First-principles data

wurtzite GaN with Y on 33.3% of the cation sites, (0001) film at -2% biaxial strain, one quasi-random Ga32Y16N48 cell, uniform polarization reversal through the layered hexagonal structure by DFT (r2SCAN) → half of the polarisation reversal 2P_s along the c-axis 116.5 μC cm⁻²
amorphous oxide with a metal composition of In:Ga:Zn = 2:3:1, Ga atom (neighbours O at 1.85, 1.86 and 1.86 Å; H at 1.61 Å; nearest metal Ga at 3.08 Å; 1.61 Å from the defect) at an O vacancy holding one H (charge +1; as H on metal; the missing O was bonded to 1 In, 2 Ga and 1 Zn; nearest metals Ga at 2.0 Å, Ga at 2.2 Å, Zn at 2.2 Å, In at 2.6 Å and Ga at 2.9 Å) by DFT (r2SCAN) (remark: not checked against measurements; a learned potential made the glass; includes a lasting rearrangement of the glass; without the cell's charged background, about 0.2 eV higher per unit of positive charge; with the core hole its sign may differ) → initial-state ΔBE(Ga 1s) vs. the Ga mean in the defect-free film 0.34 eV, initial-state chemical shift of the Ga 1s XPS binding energy from the same atom's defect-free value 0.23 eV
SiCl4 adsorbed on GaAs(100)-(2×2), ending in As-S pairs, coverage 0.78 × 10¹⁴ cm⁻², molecular state by r²SCAN+rVV10 → net QTAIM charge of the adsorbate -0.02 e, adsorption-induced vacuum level shift -0.22 eV
Co(CO)3(NO) adsorbed on bare Si(100), with buckled dimers (p(2×2)), coverage 0.85 per nm², intact by RPBE-D3//r²SCAN+rVV10 (remark: the same calculation in r2SCAN+rVV10 missed its lab check) → electronic adsorption energy ΔE_ads, exothermic negative -1.66 eV
gas-phase WH₂F₃ fragmenting into WH₂F₂ and atomic fluorine by CCSD(T)//ωB97X-D3(BJ) (remark: not checked against measurements; a ground state's spin is unsure) → D_0 4.73 eV
HCN bound to hydroxylated α-Al₂O₃(0001), areal density of bridging OH 15.3/nm², coverage 0.73 × 10¹⁴ cm⁻², molecular state by RPBE-D3//r²SCAN+rVV10 (remark: not checked against measurements) → electronic adsorption energy ΔE_ads, exothermic negative -0.45 eV
Cu monomer at an A step, the kind with square microfacets, on Cu(111) by transition-state theory on RPBE with r²SCAN+rVV10's prefactor (remark: the same calculation in r2SCAN+rVV10 missed its lab check on barriers) → jump rate per path parallel to the step at its foot, 25 °C 4.7e+07 s⁻¹, jump rate per path parallel to the step at its foot, 100 °C 4.6e+08 s⁻¹, jump rate per path parallel to the step at its foot, 250 °C 6.1e+09 s⁻¹, jump rate per path parallel to the step at its foot, 400 °C 2.6e+10 s⁻¹
[TeO(H₃SiO₄)(OH)₄]⁻(aq), octahedral, singlet, ligand bound by 1 O, protonated at O ×3; ligand, in any protonation state: silicate by B3LYP-D4/C-PCM with 12 explicit outer waters → Te–O(ligand) distance (mean) 2.002 Å, average Te–O(oxo) bond length 1.888 Å, Te–O(H) bond length (avg.) 1.988 Å, total number of HBs donated to the outer solvating waters 6, number of H-bonds accepted by the solute from the outer waters 8
Al₃Zr₄ [No. 191], point defect Nᵢ by LAK + defect scattering theory (remark: not checked against measurements) → Δρ_0,avg/c in the dilute limit 34.9 μΩ cm per at.%
C2H2 adsorbed on Hf/N-terminated HfN(100) by r²SCAN+rVV10//rev-vdW-DF2 (remark: the same calculation in rev-vdW-DF2 missed its lab check on binding energies; the program warned about an electronic state) → harmonic Gibbs free energy of adsorption at 10 Pa and 200 °C -1.08 eV, harmonic Gibbs free energy of adsorption at 10 Pa and 300 °C -0.84 eV, harmonic Gibbs free energy of adsorption at 10 Pa and 400 °C -0.59 eV
reaction TiCl4* + Al* → TiCl3* + AlCl* on Al-terminated γ-TiAl(110) by optB88-vdW//rev-vdW-DF2 (remark: this method puts whole depositions too far uphill) → energy change of the surface reaction, each species adsorbed on its own -0.36 eV
interstitial H near the interface of SiO2 on Si(001) under 1.5% biaxial compression, within amorphous SiO₂, 0.5 Å off interface 1, attached to 1 Si in charge state q = +1, to 1 Si in charge state q = -1 by TASK (remark: one site in one model; one charge is only metastable; a lower state of another sort isn't counted; the same calculation in HSE06 missed its lab check) → E(+1/-1) − E_V, with E_V of Si 1.14 eV
RuTi [No. 221], glide on (110) with slip vector 1/2[11̄1] by RPBE on r²SCAN geometries (remark: not checked against measurements) → unstable SFE with out-of-plane relaxation only 1648 mJ/m², GSFE at full slip (normal relaxation only) 1201 mJ/m²
otherwise clean 2×1 surface of fully strained Si₀.₇₅Ge₀.₂₅(001) on Si, in-plane strain −1.0%, reaction H* + H* → H2(g) (recombinative desorption) at neighbouring atoms of two dimers in one row (Ge-H and Ge-H), periodic surface cell, 2.36 nm² by transition-state theory on HSE06-D3(BJ)//r²SCAN+rVV10 (remark: r2SCAN+rVV10 missed its lab check on barriers; one random arrangement of the alloy) → log k (base 10, s⁻¹), 400 °C 2.6, log k (base 10, s⁻¹), 600 °C 5.1, log k (base 10, s⁻¹), 800 °C 6.6, log k (base 10, s⁻¹), 1000 °C 7.7
zinc-blende SiGe [F-43m], Ag on Si's site, an ordered alloy, in its lowest form at each charge by hybrid DFT (HSE06) (remark: the spin is unsure; not checked against measurements) → relaxation volume ΔV_rel of the 0 charge state 7.7 Å3, strain derivative of the formation energy in charge state 0 under tensile biaxial strain in the (001) plane -53 meV/%, strain derivative of the defect formation energy under uniaxial tension along [110], charge state 0 -25 meV/%
interstitial H in amorphous InGaZnO4 of low density (4.75 g/cm³), 168-atom sample no. 6 by HSE06 (relaxed in HSE06) + transition-state theory with r²SCAN prefactors (remark: a learned potential made the glass; the activation energy is too high, to judge by measurements) → log₁₀ D_q (cm² s⁻¹), q = +1, at 100 °C -20.9, log₁₀ D_q (cm² s⁻¹), q = +1, at 200 °C -16.8, log₁₀ D_q (cm² s⁻¹), q = +1, at 300 °C -14.2, log₁₀ D_q (cm² s⁻¹), q = +1, at 400 °C -12.3
Rh [No. 225], cleavage along a (111) plane decorated with N interstitials, N areal density 4.0 nm⁻², i.e. 1 per 4 in-plane primitive cells, uncharged cell, interlayer spacing 2.19 Å at the cut by RPBE on rescaled r²SCAN geometries (remark: not checked against measurements; may be of another magnetic state) → change in relaxed ideal work of fracture per N atom (energy at the new surface minus that in the bulk, negative if embrittling) -2.14 eV, relative change in relaxed work of separation with respect to the pure crystal -36.5 %, ideal work of separation to form two relaxed surfaces 2.32 J m⁻²
LiNbO3 [R3c], LiNbO3-type structure, in shear on (0001) along [2-1-10], other stresses relaxed by RPBE (remark: not checked against measurements) → engineering shear strain γ_m corresponding to the stress maximum 10.5 %
amorphous phase of Y₂Si₂O₇, reaction Si-O + H2O → Si-OH + H-O of one molecule with one Si-O bond, for cleavage of one typical Si–O bond of length 1.62 Å, Si center bound to 4 O, departing O bound to 1 Si and 2 Y, angles at O of 96° and 122° to the bond by r²SCAN+rVV10 (remark: this method missed its lab check on reaction energies; a learned potential made the glass; other bonds change too; the search is unsure in glasses with a metal; the molecule splits at another bond first; the attacked bond doesn't fully break) → Δ_rG at 25 °C and gas partial pressures of 1 bar each 1.59 eV, Δ_rG at 400 °C and gas partial pressures of 1 bar each 2.27 eV, Δ_rG at 900 °C and gas partial pressures of 1 bar each 3.16 eV
amorphous In-Ga-Zn oxide (In:Ga:Zn = 10:1:1), O atom (of a hydroxyl; neighbours In at 2.10 Å (which has 6 O), In at 2.20 Å (6 O), In at 2.27 Å (6 O); H at 1.037 Å; 1.04 Å from the defect) at interstitial H (charge +1; as a hydroxyl; nearest metals In at 2.5 Å, In at 2.6 Å, In at 2.8 Å, In at 2.9 Å and In at 2.9 Å) by HSE06 ΔSCF on r²SCAN geometries (remark: a learned potential made the glass; the structure isn't a minimum in HSE06; includes a lasting rearrangement of the glass; without the cell's charged background, about 0.2 eV higher per unit of positive charge) → O 1s BE shift vs. mean O BE of the defect-free film 0.79 eV
IrSi [No. 62], iridium atoms randomly occupying silicon lattice sites, concentration 6% on the silicon sublattice, 3.0 per 100 sites overall, frozen ions, orientationally averaged by PBEsol + Kubo-Greenwood (remark: not checked against measurements; part may come from the host's own distortion; a cell changed shape, which a film might not allow) → ρ_0 165 μΩ·cm, ρ_res/c (c = defect concentration) 55 μΩ cm per % of sites
Al at the coincidence interface of Mo(001) with TiN(001), one solute atom per 0.79 nm², matched at 8:9 surface cells, rotated by 45°, TiN strained by -0.7% and -0.7% by DFT (PBEsol) (remark: the same calculation in r2SCAN missed its lab check; an idealized interface, with no sites tried inside the TiN) → ΔW_sep per solute atom (Rice-Wang), solute on the TiN fracture surface, negative for embrittlement 2.68 eV
beta-N₄Si₃ [No. 176], point defect Ge_N, N site type: 3 × Si at mean 1.73 Å, spin polarization 0 μB at q = +3 and 1 μB at q = +2, metastable minimum used for q = +3 by hybrid DFT (HSE06) (remark: a lower electronic state was found; one charge is never the lowest (negative U); one vibration describes it poorly; such values missed their lab check) → HR factor, q = +3, starting at the q = +2 geometry 31, accepting-mode phonon energy ħΩ for charge state +3, along the +3/+2 configuration coordinate 37 meV, HR factor, q = +2, starting at the q = +3 geometry 43, accepting-mode phonon energy ħΩ for charge state +2, along the +3/+2 configuration coordinate 37 meV, spectral width of the emission at T = 0 K (e⁻ capture, initial q = +3) 0.48 eV
the gas-phase reaction AlH(CH3)2 → Al(CH3)2 + H by r²SCAN-D4//PBE0-D3(BJ) (remark: not checked against measurements) → molar enthalpy of reaction at 298 K 339.6 kJ/mol